## one additional Cl atom incorporated in an amorphous Mo2C matrix, mean across simulation cells, at the energetically most favorable site
r²SCAN results
remark: a most stable site has a host atom moved to another place, and a lower one may have been missed; a learned potential made the glass
shortest Cl–host distance: 2.34 Å
Cl coordination number: 5.7